Computed values

| Formula | Space group | Method | Result |
|---|---|---|---|
| In₅GaAsPSb₄ | No. 8 | r²SCAN | lowest optical phonon at the zone centre (negative if imaginary) 34.32 cm⁻¹ |
| WZnAl₂ | No. 119 | HSE | energy of formation -0.12 eV per atom |